r2SCAN with HSE06 band edges predicts that Ni$_{3}$Ge deposited on 3C-SiC(110) (remark: this method failed its lab check) has an electron barrier of 0.69 eV and a hole barrier of 1.53 eV.
HSE06+SOC predicts that an In$_{0.4375}$Al$_{0.5625}$As$_{0.75}$Sb$_{0.25}$/In$_{0.375}$Al$_{0.3125}$Ga$_{0.3125}$As heterostructure, coherently strained to (110)-oriented AlP$_{0.375}$Sb$_{0.625}$ has an electron barrier from the first layer into the second of -0.414 eV, a hole barrier from the first layer into the second of 0.190 eV, a calculated first layer's gap of 1.253 eV and a calculated second layer's gap of 1.030 eV.
DFT (r2SCAN) predicts that a largely disordered Zr$_{3}$Ni/Al$_{2}$O$_{3}$ gate stack (remark: a learned potential made the glass; this method failed its lab check) has an effective work function of 3.266 eV.
r2SCAN+rVV10 gives a film of L12-ordered CuAu$_{3}$(110) on cubic GaN(110) a shortest distance across of 1.88 Å and an interface dipole of -0.21 eV.
r2SCAN with HSE06 band edges gives a crystalline RhRu/ZrO$_{2}$ gate stack (remark: a learned potential made the glass; doubtful) a hole barrier of 3.256 eV.
r2SCAN+rVV10 predicts that a film of trigonal HfSe$_{2}$(0001) on cubic KBr(100) has a work of separation of 0.21 J/m², a shortest distance across of 3.68 Å and an interface dipole of 0.14 eV.
r2SCAN+rVV10 gives a film of A15 Nb$_{3}$Au(100) on A15 W(100) a work of separation of 6.65 J/m², a shortest distance across of 2.54 Å and a contact potential of -1.43 eV.
r2SCAN+rVV10 gives I4/m Nb4N5(001) on C2/m HgCdO2(11-1) a shortest distance across of 1.82 Å and an interface dipole of -1.00 eV.